Simulation summary

Task: estimate the AM05 result for Ti$_{3}$In in Fm-3m.
Answer: density of states within about 0.2 eV of the Fermi level 1.465 states/eV per atom, mean Fermi velocity 1.814 10⁵ m/s, spin polarisation near the Fermi level 0.44 % and largest spin moment on one atom 0.829 μB

Q: What does LDA give for Ni$_{5}$Ga$_{2}$Sb (100) in I4/mmm (7.5 Å film) (remark: doubtful: the average over energy may be far from the value at the Fermi level itself, and can even change the other way)?
A: The density of states within about 0.2 eV of the Fermi level is 0.643 states/eV per atom.

Q: What does r2SCAN give for RhPt$_{8}$Al$_{2}$ (001) in C2/m (17.7 Å film)?
A: The density of states within about 0.2 eV of the Fermi level is 0.801 states/eV per atom.

Q: What does PBEsol give for V$_{3}$Ru$_{4}$Ni (100) in I4/mmm (8.4 Å film)?
A: The density of states within about 0.2 eV of the Fermi level is 1.115 states/eV per atom.

Q: What does PBEsol give for YFe$_{4}$Si$_{2}$ (100) in P4$_{2}$/mnm (10.5 Å film)?
A: The density of states within about 0.2 eV of the Fermi level is 0.741 states/eV per atom, the spin polarisation near the Fermi level is -9.41 % and the largest spin moment on one atom is 1.963 μB.

Task: estimate the rev-vdW-DF2 result for a nanosheet of GeBiGaTe$_{4}$ in R3m (1 layer).
Answer: density of states within about 0.2 eV of the Fermi level 0.219 states/eV per atom

Q: What does PBEsol give for Ti$_{6}$CSb$_{2}$ (101) in Fm-3m (9.6 Å film)?
A: The density of states within about 0.2 eV of the Fermi level is 1.180 states/eV per atom.

Task: estimate the PBEsol result for TaRuCo$_{2}$ (100) in I4/mmm (5.5 Å film).
Answer: density of states within about 0.2 eV of the Fermi level 1.489 states/eV per atom

Q: What does PBEsol give for Ru$_{2}$CuAl$_{3}$ (100) in P4/nmm (10.6 Å film) (remark: doubtful)?
A: The density of states within about 0.2 eV of the Fermi level is 0.435 states/eV per atom.

Task: estimate the PBEsol result for RuCo4Ni in Amm2.
Answer: density of states within about 0.2 eV of the Fermi level 1.144 states/eV per atom, spin polarisation near the Fermi level -15.83 %, shear modulus (Hill average) 124.4 GPa, Young's modulus (Hill average) 320.5 GPa, largest spin moment on one atom 1.736 μB and Poisson's ratio (Hill average) 0.288

Q: What does HSEsol give for Ti$_{2}$Ge (001) in P4/nmm (14.2 Å film)?
A: The density of states within about 0.2 eV of the Fermi level is 0.492 states/eV per atom.

Q: What does PBEsol give for Mg$_{6}$Ir$_{2}$Rh (0001) in P-3m1 (8.4 Å film)?
A: The density of states within about 0.2 eV of the Fermi level is 0.415 states/eV per atom.

Q: What does r2SCAN+D3(BJ)-ATM give for the (010) surface of RhPd5 in Cmmm (5.8 Å film)?
A: The density of states within about 0.2 eV of the Fermi level is 2.068 states/eV per atom.

Task: estimate the HSE06 result for Hf$_{2}$O in Pnnm.
Answer: density of states within about 0.2 eV of the Fermi level 0.206 states/eV per atom

Task: estimate the optB88-vdW result for TaRh$_{4}$Al$_{5}$ (110) in P4/mmm (6.2 Å film).
Answer: density of states within about 0.2 eV of the Fermi level 0.662 states/eV per atom

Q: What does r2SCAN give for the (001) surface of TiRh in Cmcm (8.5 Å film)?
A: The density of states within about 0.2 eV of the Fermi level is 0.758 states/eV per atom.